{"formula": "otherwise H-covered Si(001)-2×1", "case": "band of the wag of SiH2 bonded to Cl and Ge (one mode per cell) at the reacting site after the step SiH2Cl2(g) → SiH2Cl* + Cl* (at the two atoms of one dimer (bare Si and bare Ge)), 2.4 nm² cell", "xc": "rev-vdW-DF2", "remark": "the product may have lower forms", "harmonic wavenumber [cm-1]": 773}
{"formula": "bare Cu(111)", "case": "reaction HfCp(NMe2)3 → C11H22HfN3* + H* (by C-H scission; HfCp(NMe2)3 = (cyclopentadienyl)tris(dimethylamido)hafnium) at a full inhibitor layer of butanethiol (bound by BuSH → C4H9S* + ½ H2; 6.1 per nm²), less one molecule per cell,, 1.48 nm² cell", "xc": "optB88-vdW//r²SCAN+rVV10", "remark": "not checked against measurements; a product has no bond to the surface, and might desorb; a surface atom is drawn up, over an unknown barrier", "reaction energy (from the separated reactants to the adsorbed products) [eV]": 1.46}
{"formula": "amorphous SiO2 with one OH group to six Si (modelled as Si36O75H6)", "case": "reaction Si-O + H2O → Si-OH + H-O of one molecule with one Si-O bond, at one 1.62 Å bond picked as typical, with the attacked Si bonded to 4 O, and the leaving O to 2 Si at an angle of 131° to the bond, at the transition state", "xc": "r²SCAN+rVV10", "remark": "the glass is a bond-switching model", "Bader charge of the attacked Si [e]": 3.26, "Bader charge of the leaving O [e]": -1.53, "Bader charge of the molecule's O [e]": -1.43, "Bader charge of the transferred H [e]": 0.66}
{"formula": "first intermediate in the aqueous cleavage of the Si-N bond of Si(OSiH3)(NH2)2-NHSiH3 (a cluster model of silicon oxynitride) by acid hydrolysis with H3O⁺", "case": "3 further explicit waters, etchant at 1 mol/L, associative path; at this point: adduct", "xc": "ωB97M-V/SMD//B3LYP-D4", "Si-N Wiberg bond order (bond to the leaving group)": 0.78, "intrinsic atomic orbital charge on the central Si [e]": 1.77, "intrinsic atomic orbital charge on the leaving N [e]": -1.18}
{"formula": "CH3C(CH2)OH* on Ru(10-15)", "xc": "optB88-vdW//rev-vdW-DF2", "remark": "the same calculation in rev-vdW-DF2 missed its lab check on binding energies", "harmonic free energy of adsorption at 10 Pa (200 °C) [eV]": -0.60, "harmonic free energy of adsorption at 10 Pa (300 °C) [eV]": -0.33, "harmonic free energy of adsorption at 10 Pa (400 °C) [eV]": -0.06}
{"formula": "vanadium dibromide (VBr2)", "sg": "C2/m", "xc": "RPBE//rev-vdW-DF2", "remark": "open d shells are described poorly without a U; only collinear orders in a small cell were searched", "net magnetic moment per formula unit [μB]": 0.00, "largest atomic moment [μB]": 2.61}
{"formula": "gaseous CF3CH2CHF2⁺", "case": "doublet, cation of: 1,1,1,3,3-pentafluoropropane", "xc": "ωB97X-D3(BJ)", "remark": "the ion is at best metastable", "least positive Hirshfeld charge on one F atom [e]": -0.04, "most positive Hirshfeld charge on one F atom [e]": 0.07, "Hirshfeld charge on the CH group [e]": 0.43, "Hirshfeld charge on the CH2 group [e]": 0.28, "Hirshfeld charge on the C atom that bears no H [e]": 0.23, "lowest Hirshfeld spin population on one F atom": 0.00}
{"formula": "amorphous InGaZnO4 quenched at 3 K/ps", "case": "O atom (neighbours Zn at 1.95 Å (which has 4 O), In at 2.01 Å (4 O), In at 2.09 Å (5 O)), quenched structure 2, no defects", "xc": "r²SCAN ΔSCF", "remark": "not checked against measurements; a learned potential made the glass", "core-level O 1s binding-energy shift (relative to its element's mean in the defect-free film) [eV]": -0.23}